First-principles data

- CdCsF4Tl [I4mm]: HSE06 computed lowest direct bandgap 5.761 eV, directional harmonic mean hole mass ⟨1/m_h*⟩⁻¹ 1.845 mₑ
- ordered Cd0.25Mg0.75Se [R-3m]: WC computed lowest direct bandgap 1.380 eV
- Ba3HfZr2O9 [P-3m1]: HSE06 computed lowest direct bandgap 5.083 eV
- As6BGaIn4 [C222]: PBEsol0+SOC computed lowest direct bandgap 0.807 eV
- GaInN4Sc2 [P3m1], ε_[0001] = -0.8%, uniaxial: GW (G0W0 from r²SCAN) computed lowest direct bandgap 2.496 eV
- ordered AlP0.5As0.5 [Pmc2_1], at a pressure of 2 GPa: GLLB-SC computed lowest direct bandgap 2.966 eV
- AgCuMgSnTe4 [I-4], ε_[001] = +1%, uniaxial: r²SCAN computed lowest direct bandgap 0.328 eV
- ordered MgSe0.5Te0.5 [P3m1]: mTASK computed lowest direct bandgap 4.606 eV
- Cs2O8PbSe2 [R-3m]: PBEsol computed lowest direct bandgap 3.885 eV
- CdMg2Te6Zn3 [P3m1], (0001) biaxial strain, ε_∥ = +2.4%, ε_⊥ = 0: GW (G0W0 from HSE06) computed lowest direct bandgap 2.367 eV
- rutile SnO2 [P42/mnm], -1% biaxial strain in the (110) plane: HSE06 computed lowest direct bandgap 3.013 eV; vs experiment: unstrained SnO2 (rutile, P42/mnm): band gap = 3.59 eV (direct forbidden)
- InGaAl3P5 [R3m]: optB88-vdW computed lowest direct bandgap 1.268 eV